Relaxed structures from a DFT study of Me-amd adsorbed on Ru(10-15) precovered with 3.0 O per nm²

They can include metastable forms and reference structures, such as a clean host or a free molecule. Learned potentials proposed many of the starting structures, and made any amorphous part.

A slab (C4H9N2O4Ru80), relaxed in rev-vdW-DF2 with the first 40 atoms held:
99
Lattice="12.5651 0 0 -1.1695 10.7792 0 0 0 25" pbc="T T F"
Ru 6.883 0.747 6
Ru 6.591 3.442 6
Ru 6.299 6.136 6
Ru 6.006 8.831 6
Ru 0.308 0.034 6.134
Ru 0.016 2.728 6.134
Ru -0.276 5.423 6.134
Ru -0.569 8.118 6.134
Ru 4.544 1.856 6.803
Ru 4.252 4.551 6.803
Ru 3.96 7.246 6.803
Ru 3.667 9.941 6.803
Ru 10.535 1.143 6.937
Ru 10.242 3.838 6.937
Ru 9.95 6.533 6.937
Ru 9.657 9.227 6.937
Ru 2.498 0.271 7.607
Ru 2.205 2.966 7.607
Ru 1.913 5.661 7.607
Ru 1.621 8.355 7.607
Ru 8.196 2.252 7.741
Ru 7.903 4.947 7.741
Ru 7.611 7.642 7.741
Ru 7.318 10.337 7.741
Ru 0.159 1.381 8.411
Ru -0.134 4.075 8.411
Ru -0.426 6.77 8.411
Ru -0.718 9.465 8.411
Ru 6.149 0.667 8.544
Ru 5.857 3.362 8.544
Ru 5.564 6.057 8.544
Ru 5.272 8.752 8.544
Ru 10.385 2.49 9.214
Ru 10.092 5.185 9.214
Ru 9.8 7.88 9.214
Ru 9.508 10.574 9.214
Ru 3.81 1.777 9.348
Ru 3.518 4.471 9.348
Ru 3.225 7.166 9.348
Ru 2.933 9.861 9.348
Ru 8.338 0.905 9.998
Ru 8.065 3.602 10.015
Ru 7.754 6.293 9.998
Ru 7.475 8.99 10.014
Ru 1.769 0.205 10.132
Ru 1.482 2.867 10.128
Ru 1.188 5.604 10.123
Ru 0.891 8.264 10.136
Ru 6.004 1.997 10.8
Ru 5.71 4.724 10.801
Ru 5.418 7.393 10.802
Ru 5.126 10.113 10.8
Ru 11.987 1.289 10.918
Ru 11.676 3.996 10.922
Ru 11.398 6.704 10.918
Ru 11.091 9.386 10.988
Ru 3.627 3.113 11.592
Ru 3.034 8.5 11.601
Ru 3.932 0.435 11.689
Ru 9.639 2.415 11.737
Ru 9.344 5.098 11.741
Ru 3.355 5.823 11.684
Ru 9.064 7.804 11.703
Ru 8.77 10.49 11.704
Ru 1.341 4.236 12.279
Ru 0.725 9.621 12.323
Ru 1.654 1.551 12.375
Ru 7.333 3.523 12.44
Ru 1.069 6.938 12.372
Ru 6.737 8.911 12.439
Ru 7.547 0.817 12.49
Ru 6.963 6.204 12.488
Ru 11.844 2.754 13.114
Ru 11.561 5.24 13.113
Ru 11.253 8.096 13.201
Ru 10.961 10.676 13.2
Ru 5.342 1.878 13.295
Ru 5.034 4.692 13.292
Ru 4.762 7.267 13.296
Ru 4.451 10.083 13.292
O 0.527 1.5 14.017
O -0.036 6.721 14.014
O 4.984 3.263 14.535
O 4.434 8.659 14.543
N 10.102 8.116 14.886
N 9.828 10.406 14.874
H 9.375 0.996 15.075
H 8.859 6.399 15.118
H 11 1.692 15.259
H 10.607 6.122 15.31
C 9.475 9.205 15.344
C 10.385 0.807 15.483
C 9.794 6.834 15.517
H 7.828 8.122 16.215
H 7.62 9.878 16.212
C 8.354 9.075 16.346
H 10.333 0.715 16.578
H 9.72 6.93 16.611
H 8.722 9.12 17.384

A slab (C4H9N2O4Ru80), relaxed in rev-vdW-DF2 with the first 40 atoms held:
99
Lattice="12.5651 0 0 -1.1695 10.7792 0 0 0 25" pbc="T T F"
Ru 6.883 0.747 6
Ru 6.591 3.442 6
Ru 6.299 6.136 6
Ru 6.006 8.831 6
Ru 0.308 0.034 6.134
Ru 0.016 2.728 6.134
Ru -0.276 5.423 6.134
Ru -0.569 8.118 6.134
Ru 4.544 1.856 6.803
Ru 4.252 4.551 6.803
Ru 3.96 7.246 6.803
Ru 3.667 9.941 6.803
Ru 10.535 1.143 6.937
Ru 10.242 3.838 6.937
Ru 9.95 6.533 6.937
Ru 9.657 9.227 6.937
Ru 2.498 0.271 7.607
Ru 2.205 2.966 7.607
Ru 1.913 5.661 7.607
Ru 1.621 8.355 7.607
Ru 8.196 2.252 7.741
Ru 7.903 4.947 7.741
Ru 7.611 7.642 7.741
Ru 7.318 10.337 7.741
Ru 0.159 1.381 8.411
Ru -0.134 4.075 8.411
Ru -0.426 6.77 8.411
Ru -0.718 9.465 8.411
Ru 6.149 0.667 8.544
Ru 5.857 3.362 8.544
Ru 5.564 6.057 8.544
Ru 5.272 8.752 8.544
Ru 10.385 2.49 9.214
Ru 10.092 5.185 9.214
Ru 9.8 7.88 9.214
Ru 9.508 10.574 9.214
Ru 3.81 1.777 9.348
Ru 3.518 4.471 9.348
Ru 3.225 7.166 9.348
Ru 2.933 9.861 9.348
Ru 8.339 0.913 9.994
Ru 8.054 3.596 10.002
Ru 7.766 6.291 10.013
Ru 7.47 8.993 10.014
Ru 1.771 0.189 10.137
Ru 1.187 5.582 10.129
Ru 0.892 8.28 10.107
Ru 1.487 2.888 10.153
Ru 5.999 2.026 10.804
Ru 5.706 4.697 10.805
Ru 5.418 7.423 10.801
Ru 5.131 10.084 10.799
Ru 11.977 1.282 10.93
Ru 11.686 3.998 10.918
Ru 11.392 6.7 10.925
Ru 11.113 9.39 10.945
Ru 3.922 0.434 11.591
Ru 3.337 5.809 11.593
Ru 3.636 3.123 11.694
Ru 9.335 5.108 11.739
Ru 9.051 7.8 11.709
Ru 3.062 8.513 11.687
Ru 8.768 10.494 11.709
Ru 9.641 2.406 11.756
Ru 1.01 6.975 12.312
Ru 0.71 9.57 12.332
Ru 7.626 0.828 12.438
Ru 1.677 1.503 12.372
Ru 1.368 4.282 12.373
Ru 7.039 6.218 12.439
Ru 7.258 3.514 12.487
Ru 6.668 8.901 12.491
Ru 11.832 2.656 13.121
Ru 11.536 5.367 13.092
Ru 11.32 8.04 13.117
Ru 10.93 10.631 13.194
Ru 5.326 2.004 13.297
Ru 5.051 4.576 13.3
Ru 4.742 7.392 13.293
Ru 4.464 9.968 13.291
O 0.562 1.368 13.991
O 0.258 4.186 14.034
O 5.275 0.567 14.535
O 4.695 5.969 14.538
N 10.45 7.972 14.935
N 9.948 10.226 14.945
H 9.366 0.622 15.235
H 10.902 1.51 15.26
H 11.188 6.03 15.253
H 9.399 6.151 15.33
C 9.768 9.008 15.456
C 10.42 0.57 15.567
C 10.341 6.667 15.582
H 7.911 9.446 16.447
H 8.419 7.758 16.591
C 8.781 8.791 16.576
H 10.459 0.517 16.666
H 10.443 6.741 16.677
H 9.227 9.013 17.559

A slab (C4H9N2O4Ru80), relaxed in rev-vdW-DF2 with the first 40 atoms held:
99
Lattice="12.5651 0 0 -1.1695 10.7792 0 0 0 25" pbc="T T F"
Ru 6.883 0.747 6
Ru 6.591 3.442 6
Ru 6.299 6.136 6
Ru 6.006 8.831 6
Ru 0.308 0.034 6.134
Ru 0.016 2.728 6.134
Ru -0.276 5.423 6.134
Ru -0.569 8.118 6.134
Ru 4.544 1.856 6.803
Ru 4.252 4.551 6.803
Ru 3.96 7.246 6.803
Ru 3.667 9.941 6.803
Ru 10.535 1.143 6.937
Ru 10.242 3.838 6.937
Ru 9.95 6.533 6.937
Ru 9.657 9.227 6.937
Ru 2.498 0.271 7.607
Ru 2.205 2.966 7.607
Ru 1.913 5.661 7.607
Ru 1.621 8.355 7.607
Ru 8.196 2.252 7.741
Ru 7.903 4.947 7.741
Ru 7.611 7.642 7.741
Ru 7.318 10.337 7.741
Ru 0.159 1.381 8.411
Ru -0.134 4.075 8.411
Ru -0.426 6.77 8.411
Ru -0.718 9.465 8.411
Ru 6.149 0.667 8.544
Ru 5.857 3.362 8.544
Ru 5.564 6.057 8.544
Ru 5.272 8.752 8.544
Ru 10.385 2.49 9.214
Ru 10.092 5.185 9.214
Ru 9.8 7.88 9.214
Ru 9.508 10.574 9.214
Ru 3.81 1.777 9.348
Ru 3.518 4.471 9.348
Ru 3.225 7.166 9.348
Ru 2.933 9.861 9.348
Ru 8.342 0.905 10.004
Ru 8.055 3.602 10.014
Ru 7.755 6.293 10.012
Ru 7.47 8.988 10.012
Ru 1.767 0.212 10.121
Ru 1.476 2.867 10.126
Ru 1.181 5.6 10.123
Ru 0.89 8.258 10.122
Ru 6.008 2.003 10.801
Ru 5.713 4.712 10.8
Ru 5.417 7.401 10.797
Ru 5.13 10.112 10.803
Ru 11.972 1.3 10.914
Ru 11.671 3.992 10.932
Ru 11.387 6.69 10.913
Ru 11.085 9.383 10.934
Ru 3.617 3.105 11.602
Ru 3.345 5.822 11.643
Ru 3.032 8.508 11.598
Ru 3.927 0.433 11.682
Ru 9.632 2.418 11.742
Ru 9.348 5.092 11.726
Ru 9.058 7.809 11.717
Ru 8.753 10.481 11.742
Ru 1.338 4.233 12.282
Ru 0.749 9.622 12.284
Ru 1.625 1.543 12.377
Ru 7.323 3.512 12.445
Ru 1.05 6.935 12.377
Ru 6.734 8.919 12.444
Ru 7.546 0.818 12.494
Ru 6.979 6.214 12.566
Ru 11.827 2.744 13.132
Ru 11.561 5.251 13.126
Ru 11.272 8.126 13.128
Ru 10.956 10.636 13.131
Ru 5.323 1.873 13.286
Ru 4.965 4.662 13.3
Ru 4.683 7.275 13.302
Ru 4.431 10.085 13.284
O 0.442 1.403 14.024
O -0.11 6.787 14.04
O 4.928 3.16 14.566
H 9.217 7.223 14.553
O 4.309 8.742 14.555
N 7.365 6.279 14.669
N 5.09 6.004 14.971
H 9.304 5.535 15.09
C 8.715 6.467 15.179
H 3.026 5.968 15.319
C 6.371 6.053 15.496
C 3.954 5.888 15.901
H 8.731 6.824 16.218
H 3.953 4.912 16.409
H 3.967 6.706 16.638
C 6.543 5.807 16.966
H 7.575 5.555 17.223
H 5.901 4.973 17.276
H 6.239 6.691 17.549

A slab (C4H9N2O4Ru80), relaxed in rev-vdW-DF2 with the first 40 atoms held:
99
Lattice="12.5651 0 0 -1.1695 10.7792 0 0 0 25" pbc="T T F"
Ru 6.883 0.747 6
Ru 6.591 3.442 6
Ru 6.299 6.136 6
Ru 6.006 8.831 6
Ru 0.308 0.034 6.134
Ru 0.016 2.728 6.134
Ru -0.276 5.423 6.134
Ru -0.569 8.118 6.134
Ru 4.544 1.856 6.803
Ru 4.252 4.551 6.803
Ru 3.96 7.246 6.803
Ru 3.667 9.941 6.803
Ru 10.535 1.143 6.937
Ru 10.242 3.838 6.937
Ru 9.95 6.533 6.937
Ru 9.657 9.227 6.937
Ru 2.498 0.271 7.607
Ru 2.205 2.966 7.607
Ru 1.913 5.661 7.607
Ru 1.621 8.355 7.607
Ru 8.196 2.252 7.741
Ru 7.903 4.947 7.741
Ru 7.611 7.642 7.741
Ru 7.318 10.337 7.741
Ru 0.159 1.381 8.411
Ru -0.134 4.075 8.411
Ru -0.426 6.77 8.411
Ru -0.718 9.465 8.411
Ru 6.149 0.667 8.544
Ru 5.857 3.362 8.544
Ru 5.564 6.057 8.544
Ru 5.272 8.752 8.544
Ru 10.385 2.49 9.214
Ru 10.092 5.185 9.214
Ru 9.8 7.88 9.214
Ru 9.508 10.574 9.214
Ru 3.81 1.777 9.348
Ru 3.518 4.471 9.348
Ru 3.225 7.166 9.348
Ru 2.933 9.861 9.348
Ru 8.364 0.92 10.02
Ru 8.055 3.59 10.008
Ru 7.737 6.305 9.989
Ru 7.476 8.996 10.019
Ru 1.769 0.212 10.117
Ru 1.475 2.87 10.121
Ru 1.179 5.603 10.131
Ru 0.892 8.254 10.135
Ru 6 2.014 10.8
Ru 5.698 4.716 10.809
Ru 5.42 7.395 10.8
Ru 5.118 10.101 10.809
Ru 11.974 1.297 10.915
Ru 11.39 6.687 10.911
Ru 11.086 9.389 10.936
Ru 11.677 4.013 10.958
Ru 3.616 3.108 11.598
Ru 3.024 8.495 11.6
Ru 3.938 0.423 11.671
Ru 9.334 5.141 11.651
Ru 3.348 5.815 11.694
Ru 9.047 7.808 11.728
Ru 8.763 10.479 11.745
Ru 9.639 2.435 11.878
Ru 1.36 4.214 12.289
Ru 0.752 9.625 12.283
Ru 1.615 1.528 12.381
Ru 1.037 6.917 12.392
Ru 6.743 8.904 12.445
Ru 7.516 0.78 12.484
Ru 7.379 3.532 12.476
Ru 6.948 6.217 12.485
Ru 11.949 2.683 13.144
Ru 11.241 8.123 13.129
Ru 10.979 10.638 13.134
Ru 11.387 5.187 13.208
Ru 5.305 1.876 13.288
Ru 5.03 4.684 13.302
Ru 4.739 7.264 13.296
Ru 4.42 10.072 13.294
N 9.027 3.14 13.814
O -0.166 6.773 14
O 0.563 1.303 14.092
C 9.875 4.218 14.387
H 8.296 1.222 14.471
O 4.957 3.253 14.543
O 4.382 8.645 14.54
N 11.178 3.794 14.739
C 8.789 2.134 14.875
H 8.221 5.505 14.862
H 9.742 1.794 15.315
C 9.136 5.131 15.345
H 9.748 5.996 15.632
H 8.121 2.534 15.655
H 0.255 3.682 16.022
C 11.753 3.931 16.076
H 8.843 4.593 16.265
H 11.646 4.957 16.46
H 11.259 3.233 16.773

A slab (C4H9N2O4Ru80), relaxed in rev-vdW-DF2 with the first 40 atoms held:
99
Lattice="12.5651 0 0 -1.1695 10.7792 0 0 0 25" pbc="T T F"
Ru 6.883 0.747 6
Ru 6.591 3.442 6
Ru 6.299 6.136 6
Ru 6.006 8.831 6
Ru 0.308 0.034 6.134
Ru 0.016 2.728 6.134
Ru -0.276 5.423 6.134
Ru -0.569 8.118 6.134
Ru 4.544 1.856 6.803
Ru 4.252 4.551 6.803
Ru 3.96 7.246 6.803
Ru 3.667 9.941 6.803
Ru 10.535 1.143 6.937
Ru 10.242 3.838 6.937
Ru 9.95 6.533 6.937
Ru 9.657 9.227 6.937
Ru 2.498 0.271 7.607
Ru 2.205 2.966 7.607
Ru 1.913 5.661 7.607
Ru 1.621 8.355 7.607
Ru 8.196 2.252 7.741
Ru 7.903 4.947 7.741
Ru 7.611 7.642 7.741
Ru 7.318 10.337 7.741
Ru 0.159 1.381 8.411
Ru -0.134 4.075 8.411
Ru -0.426 6.77 8.411
Ru -0.718 9.465 8.411
Ru 6.149 0.667 8.544
Ru 5.857 3.362 8.544
Ru 5.564 6.057 8.544
Ru 5.272 8.752 8.544
Ru 10.385 2.49 9.214
Ru 10.092 5.185 9.214
Ru 9.8 7.88 9.214
Ru 9.508 10.574 9.214
Ru 3.81 1.777 9.348
Ru 3.518 4.471 9.348
Ru 3.225 7.166 9.348
Ru 2.933 9.861 9.348
Ru 8.356 0.907 10.026
Ru 8.049 3.601 9.995
Ru 7.771 6.296 10.028
Ru 7.454 8.987 10
Ru 1.768 0.186 10.097
Ru 1.478 2.898 10.14
Ru 1.192 5.57 10.134
Ru 0.891 8.282 10.105
Ru 5.998 2.005 10.798
Ru 5.697 4.718 10.802
Ru 5.411 7.398 10.808
Ru 5.119 10.11 10.803
Ru 11.986 1.281 10.929
Ru 11.679 3.994 10.934
Ru 11.397 6.706 10.929
Ru 11.136 9.388 10.949
Ru 3.618 3.129 11.593
Ru 3.047 8.505 11.578
Ru 3.94 0.436 11.671
Ru 9.628 2.397 11.742
Ru 9.331 5.113 11.746
Ru 3.347 5.809 11.684
Ru 9.095 7.747 11.755
Ru 8.789 10.552 11.753
Ru 1.621 1.485 12.309
Ru 1.028 6.985 12.306
Ru 0.74 9.618 12.323
Ru 7.335 3.524 12.437
Ru 1.356 4.23 12.371
Ru 7.515 0.863 12.494
Ru 6.941 6.16 12.492
Ru 6.665 8.905 12.516
Ru 11.817 2.589 13.115
Ru 11.51 5.394 13.116
Ru 11.411 8.058 13.129
O 8.504 9.104 13.129
Ru 11.115 10.744 13.129
Ru 5.311 1.886 13.296
Ru 5.007 4.691 13.303
Ru 4.743 7.272 13.298
Ru 4.433 10.085 13.291
O 0.186 4.112 14.004
O 4.95 3.26 14.545
O 4.384 8.663 14.546
N 10.71 8.173 15.029
N 10.465 10.481 15.032
H 11.714 1.782 15.315
H 11.217 6.153 15.307
H 10.091 1.076 15.579
H 9.483 6.507 15.568
C 10.216 9.287 15.589
C 11.171 0.904 15.722
C 10.504 6.899 15.715
H 11.404 0.881 16.799
H 10.725 6.967 16.793
C 9.367 9.193 16.833
H 8.805 8.253 16.851
H 8.643 10.013 16.876
H 9.984 9.237 17.746
